Calculated properties

With DFT (PBE), we obtain for a neutral H interstitial in caesium silver indium bromide (space group I4/mmm, no. 139) (30-atom supercell) a largest displacement magnitude among host-lattice atoms of 0.722 Å. With DFT (PBE), we obtain for a neutral Li interstitial in wurtzite GaP (space group P63mc) (36-atom cell) a largest displacement magnitude among host-lattice atoms of 0.111 Å. With DFT (PBEsol), we obtain for a neutral Cu interstitial in SiGe5N8 (space group Pm, no. 6) (28-atom supercell) a largest displacement magnitude among host-lattice atoms of 0.477 Å. Calculations on a neutral H interstitial in SnSiC2 (space group P3m1) (32-atom cell) with DFT (PBEsol) yield a largest displacement magnitude among host-lattice atoms of 0.201 Å. Calculations on a neutral N vacancy (next to 1 B) in AlB2N3 (space group Cm, no. 8) (30-atom supercell) with DFT (PBE) yield a largest displacement magnitude among host-lattice atoms of 0.231 Å. With rev-vdW-DF2, we obtain for a neutral H interstitial in Ni2SbTe2 (space group P6_3/mmc, no. 194) (30-atom supercell) a largest displacement magnitude among host-lattice atoms of 0.119 Å. Calculations on a neutral H interstitial in rutile MgF2 (space group P42/mnm) (24-atom cell) with DFT (PBE) yield a largest displacement magnitude among host-lattice atoms of 0.176 Å. Calculations on a neutral Cu interstitial in Si13C3 (space group Pm, no. 6) (32-atom supercell) with DFT (PBE) yield a largest displacement magnitude among host-lattice atoms of 0.591 Å.